Computed values

Calculations on the reaction Ru(Me-amd)2* + H* → Ru(Me-amd)* + HMe-amd* on Ru(10-11) (HMe-amd: N,N'-dimethylacetamidine, Me-amd: N,N'-dimethylacetamidinate) with rev-vdW-DF2 (remark: this method missed its lab check; the saddle is only one stage's, and another may be higher; DFT didn't follow the whole path) yield an activation barrier from reactants adsorbed at infinite separation of 2.35 eV. Calculations on the reaction CH₂CH* + O* → CH₂C* + OH* on the Mo(110) surface with optB88-vdW//rev-vdW-DF2 (remark: the same calculation in rev-vdW-DF2 missed its lab check) yield an activation barrier from reactants adsorbed at infinite separation of 1.54 eV.